First-principles data

BEEF-vdW gives neutral interstitial N in ScNb2Rh9 (space group P4/mmm, tetragonal) (relative to the pure elements, supercell of 48 atoms) (remark: doubtful: it includes the strain energy of another functional's geometry) a defect formation energy of 0.79 eV. MS-PBEl predicts that a neutral vacant Te site (next to 1 Ag, 2 Ge and 3 La) in LaAgGeTe3 (space group P21/m, monoclinic) (relative to the pure elements, supercell of 24 atoms) (remark: doubtful: it includes the strain energy of another functional's geometry) has a defect formation energy of 2.24 eV. DFT-r2SCAN gives a neutral vacant Rh site in La2Rh2Pd4B (space group P4/mmm, tetragonal) (relative to the pure elements, supercell of 36 atoms) (remark: doubtful) a defect formation energy of 1.54 eV. DFT-PBEsol gives a neutral vacant Ir site (site 1 of 3) in Sr2Ir4AlGe3 (space group P-4m2, tetragonal) (relative to the pure elements, supercell of 30 atoms) a defect formation energy of 1.58 eV. DFT-PBEsol gives a neutral vacant O site (site 5 of 10) in MgZrTiO5 (space group Cm, monoclinic) (relative to the pure elements, supercell of 48 atoms) a defect formation energy of 5.52 eV. DFT-r2SCAN predicts that a neutral Ba vacancy in Ba2OsH6 (space group Fm-3m) (36-atom cell, from the pure elements) has a defect formation energy of 5.70 eV. DFT-r2SCAN predicts that a neutral Nb self-interstitial in AlNbCN (space group P3m1, trigonal) (relative to the pure elements, supercell of 36 atoms) (remark: doubtful: a reported test of magnetic order or of stability may not show what is said of it) has a defect formation energy of 2.38 eV. DFT (LDA) gives a neutral Pd-on-Ag antisite in PdAu9Ag2 (space group P4/mmm) (24-atom cell, from the pure elements) (remark: doubtful: it includes the strain energy of another functional's geometry) a defect formation energy of 0.01 eV. r²SCAN+SOC predicts that a neutral La vacancy (next to 2 P, 1 Rh and 3 S) in La6RhP2S3 (space group C2/m) (36-atom cell, from the pure elements) (remark: doubtful: it includes the strain energy of another functional's geometry) has a defect formation energy of 3.76 eV. r²SCAN+D3(BJ)-ATM gives a neutral B interstitial in Mg2Ga (space group R32) (24-atom cell, Ga-rich) (remark: doubtful: it includes the strain energy of another functional's geometry) a defect formation energy of 1.11 eV. AM05 predicts that a neutral In self-interstitial in In4P3As (space group P3m1, trigonal) (relative to the pure elements, supercell of 32 atoms) (remark: doubtful: it includes the strain energy of another functional's geometry) has a defect formation energy of 2.22 eV. DFT-r2SCAN gives a neutral vacant Mg site (next to 4 Te) in Mg2Zn2STe3 (space group Pm, monoclinic) (relative to the pure elements, supercell of 32 atoms) a defect formation energy of 3.71 eV. DFT-HSE06 gives a neutral vacant Ge site (next to 3 Te) in Ge2Bi2STe4 (space group R3m, rhombohedral) (relative to the pure elements, supercell of 36 atoms) (remark: doubtful: it includes the strain energy of another functional's geometry) a defect formation energy of 0.79 eV. MS1 gives neutral Cd on the Te site in Cd3S2Te (space group P63mc, hexagonal) (relative to the pure elements, supercell of 48 atoms) (remark: doubtful: it includes the strain energy of another functional's geometry) a defect formation energy of 2.79 eV. DFT-HSE06 gives a neutral vacant O site in zircon-type LuCrO4 (relative to the pure elements, supercell of 36 atoms) (remark: doubtful: it includes the strain energy of another functional's geometry) a defect formation energy of 3.09 eV. optB86b-vdW gives neutral interstitial H in MgCd5S2Te4 (space group P1, triclinic) (relative to the pure elements, supercell of 24 atoms) (remark: doubtful: it includes the strain energy of another functional's geometry) a defect formation energy of 1.56 eV. DFT-r2SCAN gives neutral Cu on the Rh site in RhCu7 (space group Fm-3m, cubic) (Rh-rich environment, 32 atoms per supercell) a defect formation energy of -0.04 eV. r²SCAN+D3(BJ) gives a neutral vacant C site (site 3 of 3) in Hf6Zr2C3N5 (space group Cm, monoclinic) (relative to the pure elements, supercell of 48 atoms) (remark: doubtful: it includes the strain energy of another functional's geometry) a defect formation energy of 2.10 eV. DFT-PBEsol predicts that a neutral vacant Au site (site 2 of 3) in Au5In (space group P2/m, monoclinic) (Au-rich environment, 36 atoms per supercell) has a defect formation energy of 0.42 eV. DFT-r2SCAN gives neutral Te on the Sn site (site 2 of 2) in SnPtS3Te (space group Cm, monoclinic) (relative to the pure elements, supercell of 24 atoms) (remark: doubtful: it includes the strain energy of another functional's geometry) a defect formation energy of 1.94 eV. DFT-r2SCAN predicts that a neutral Pt self-interstitial in Ba2Pt6GaGe (space group R-3m, rhombohedral) (relative to the pure elements, supercell of 30 atoms) has a defect formation energy of 1.32 eV. r²SCAN+D3(BJ) gives a neutral O vacancy (site 3 of 3) in La2YLuO6 (space group P21/c) (40-atom cell, from the pure elements) a defect formation energy of 7.06 eV. MACE-MPA-0 (machine-learned potential) predicts that neutral In on the Ir site in SrIr2In9 (space group P6/mmm, hexagonal) (relative to the pure elements, supercell of 36 atoms) has a defect formation energy of 1.71 eV. SCAN+rVV10 gives a neutral vacant Ta site (5-fold site) in Ta2TiC2Si (space group I4mm, tetragonal) (relative to the pure elements, supercell of 30 atoms) (remark: doubtful: it includes the strain energy of another functional's geometry) a defect formation energy of 7.50 eV.